DFT results

the reaction Al(CH3)* + H* → Al* + CH4* on Pt(111)
functional: RPBE//rev-vdW-DF2
remark: this method puts whole depositions too far uphill
ΔE_r (each adsorbed species calculated separately): 0.70 eV

Si0.5Ge0.5(100)-(2×1), with one F on each dimer atom, etch step (*Ge)GeF3 + F2(g) → *GeF + GeF4(g) (F2 breaking the last Ge-Ge back bond; once the site has reacted with 2 F2), 1.22 nm² cell
functional: r2SCAN+rVV10
remark: not checked against measurements; one random arrangement of the alloy
reaction energy from the separated reactants to the separated products: -5.24 eV

reaction Al(N(CH3)2)2Cl* → Al(N(CH3)2)2* + Cl* on Al/Cu-terminated θ-CuAl2(101)
functional: optB88-vdW//rev-vdW-DF2
remark: this method puts whole depositions too far uphill
ΔE_r (each adsorbed species calculated separately): 0.60 eV

ScF3(100) (5-fold-coordinated site), ligand transfer F* + BCl3 → Cl* + BFCl2, which hands Cl to a top Sc atom (originally bonded to 5 F; already with 1 Cl in place of as many F), 1.62 nm² cell
functional: HSE06-D3(BJ)//r2SCAN+rVV10
remark: not checked against measurements; other bonds change too
final-state energy before desorption, relative to the separated reactants: -0.50 eV

HI* → H* + I* on tetragonal MoSi2(110) (Mo/Si-terminated)
functional: optB88-vdW//rev-vdW-DF2
remark: not checked against measurements
ΔE_r (each adsorbed species calculated separately): -1.24 eV

reaction Ni(Me-amd)2* + O* → Ni(Me-amd)* + CH3NC(CH3)(O)NCH3* on Ni(111), Me-amd: N,N'-dimethylacetamidinate
functional: r2SCAN+rVV10//rev-vdW-DF2
remark: this method puts whole depositions too far uphill
ΔE_r (each adsorbed species calculated separately): 1.39 eV

fluorinated rutile SnO2(110), with 9.3 F per nm², ligand transfer F* + Hacac → acac* + HF, which hands acac to a top Sn atom (originally bonded to 5 O and 1 F), 1.29 nm² cell
functional: rev-vdW-DF2//r2SCAN+rVV10
remark: not checked against measurements; its electronic state is in doubt; sensitive to the slab's thickness; the product has a lower form
reaction energy from the separated reactants to the separated products: 0.22 eV

glassy Al3O3N, reaction Al-O + H2 → Al-H + H-O of one molecule with one Al-O bond, lowest found in a search over such bonds
functional: PBE0-D3(BJ) on r2SCAN+rVV10 geometries
remark: the same calculation in r2SCAN+rVV10 missed its lab check on reaction energies; a learned potential made the glass; the search is unsure in glasses with a metal; the attacked bond doesn't fully break
ΔE_r with respect to the isolated gas molecule and the empty glass host (exothermic if < 0): 0.08 eV

the reaction Al(CH3)3* → Al(CH3)2* + CH3* on Al/Rh-terminated RhAl(110) precovered with 15.8 Al per nm², 1.01 nm² cell
functional: RPBE//rev-vdW-DF2
remark: this method puts whole depositions too far uphill; the surface itself rearranges
ΔE_r (each adsorbed species calculated separately): -0.31 eV

elementary step Si2H6_ad → 2 SiH3_ad on Mo(321) with an I precoverage of 6.3 × 10¹⁴ atoms/cm², 1.11 nm² cell
functional: r2SCAN+rVV10//rev-vdW-DF2
remark: not checked against measurements; the layer rearranges into a higher form than its reference, and a lower one may exist; an adsorbate has partly split; an adsorbed state may be short-lived; it may split as it lands
ΔE_r (each adsorbed species calculated separately): -1.90 eV

Ge(111) covered by 1 ML H (one per top Ge atom), etch step (*Ge)2GeBr2 + Br2(g) → (*Ge)GeBr3 + *GeBr (Br2 breaking the Ge-Ge back bond; once the site has reacted with 1 HBr), 1.25 nm² cell
functional: r2SCAN+rVV10
remark: not checked against measurements; a ligand bridges two atoms, which the equation doesn't show; other bonds change too
energy of reaction, separated reactants to product: -0.35 eV

reaction Al(iPr-amd)(C2H5)* → Al(iPr-amd)* + C2H5* on Al-terminated NiAl(100), iPr-amd: N,N'-diisopropylacetamidinate
functional: r2SCAN+rVV10//rev-vdW-DF2
remark: this method puts whole depositions too far uphill
ΔE_r (each adsorbed species calculated separately): -0.06 eV

amorphous CaMgSi2O6, reaction Ca-O + H2 → Ca-H + H-O of one molecule with one Ca-O bond, mean over 3 typical bonds
functional: PBE0-D3(BJ) on r2SCAN+rVV10 geometries
remark: the same calculation in r2SCAN+rVV10 missed its lab check on reaction energies; a learned potential made the glass; the search is unsure in glasses with a metal; many such bonds gave no path; at some sites the attacked bond doesn't fully break; at some sites it includes a lasting rearrangement of the glass
ΔE_r with respect to the isolated gas molecule and the empty glass host (exothermic if < 0): 2.04 eV

reaction Ir(hfac)(CO)2* → Ir(hfac)(CO)* + CO* on Ir(100), hfac: hexafluoroacetylacetonate
functional: RPBE//rev-vdW-DF2
remark: this method puts whole depositions too far uphill; a bond is so stretched that an adsorbate may be little more than its pieces
ΔE_r (each adsorbed species calculated separately): -0.80 eV

reaction Mo((CH3)3CN)2(N(CH3)2)2* → Mo((CH3)3CN)(N(CH3)2)2* + (CH3)3CN* on Si-terminated Mo3Si(110)
functional: rev-vdW-DF2
remark: this method puts whole depositions too far uphill
ΔE_r (each adsorbed species calculated separately): -0.66 eV

surface decomposition of SiCl2F* to SiClF* + Cl* on the Si termination of Mo5Si3(110)
functional: optB88-vdW//rev-vdW-DF2
remark: not checked against measurements
ΔE_r (each adsorbed species calculated separately): -0.72 eV

reaction Zr(N(CH3)2)* → Zr(CH3NCH2)* + H* on Al-terminated D023-ZrAl3(110)
functional: r2SCAN+rVV10//rev-vdW-DF2
remark: this method puts whole depositions too far uphill
ΔE_r (each adsorbed species calculated separately): 0.21 eV

the reaction Rh(CH2CHCH2)* → Rh* + CH2CHCH2* on Si-terminated MnP-type RhSi(011) (axes b < a < c) precovered with 15.2 Si per nm², 1.58 nm² cell
functional: rev-vdW-DF2
remark: this method puts whole depositions too far uphill
ΔE_r (each adsorbed species calculated separately): -0.11 eV

α-cristobalite SiO2(101) with 4.9 single silanols per nm², etch step (*O)3SiCl + HCl(g) + H2O(g) → (*O)2SiCl2 + *OH + H2O(g) (HCl breaking the Si-O back bond, with H2O as the proton's relay), 1.63 nm² cell
functional: HSE06-D3(BJ)//r2SCAN+rVV10
remark: not checked against measurements
reaction energy from separated reactants to separated products: 0.90 eV
reaction energy from separated reactants to separated products at the most favorable site found: 0.11 eV
adsorbed product complex energy with respect to the isolated reactants: 0.56 eV

reaction RhO(MeCp)* → RhO* + (MeCp)* on Rh(100)
functional: optB88-vdW//rev-vdW-DF2
remark: this method puts whole depositions too far uphill; a bond is so stretched that an adsorbate may be little more than its pieces
ΔE_r (each adsorbed species calculated separately): -0.26 eV

hydroxylated (0001) surface of α-Al2O3 with a bridging OH density of 15.3 nm⁻², reaction O-H* + Co(iPr-amd)2 → O-Co(iPr-amd)* + HiPr-amd (first ligand exchange; iPr-amd = N,N'-diisopropylacetamidinato), 1.37 nm² cell
functional: RPBE//r2SCAN+rVV10
remark: not checked against measurements
reaction energy from separated reactants to separated products: 0.88 eV
reaction energy at the most stable site found, from separated reactants to separated products: 0.76 eV
product-complex energy relative to the separated reactants (products adsorbed, not yet desorbed): 2.61 eV
energy needed to release the adsorbed product into the gas phase: -1.73 eV

the reaction AlCl* → Al* + Cl* on Al/Ru-terminated RuAl(110)
functional: r2SCAN+rVV10//rev-vdW-DF2
remark: this method puts whole depositions too far uphill; the slab's lower magnetic state isn't used
ΔE_r (each adsorbed species calculated separately): 0.36 eV

hydroxylated wurtzite ZnO(0001) surface with a bridging OH density of 5.6 nm⁻², reaction OH* + H2O2 → OOH* + H2O (surface group's replacement), 1.08 nm² cell
functional: ωB97M-V//r2SCAN+rVV10
remark: not checked against measurements; the polar slab has an unscreened field; the product isn't quite the equation's
reaction energy from separated reactants to separated products: -0.58 eV
product-complex energy relative to the separated reactants (products adsorbed, not yet desorbed): -1.51 eV
energy needed to release the adsorbed product into the gas phase: 0.93 eV

the reaction HfCp2(NH)* → HfCp2* + NH* on Hf/N-terminated HfN(100)
functional: RPBE//rev-vdW-DF2
remark: this method puts whole depositions too far uphill; an adsorbate's ring lies on the surface, and has nearly left its metal
ΔE_r (each adsorbed species calculated separately): 1.20 eV